## CuPtCo2O4 (P2/m, No. 10)
PET-OMAD-S (machine-learned potential) results
ΔH_mix relative to PtCoO2 (R-3m) and CuCoO2 (R-3m): 9.531 meV/atom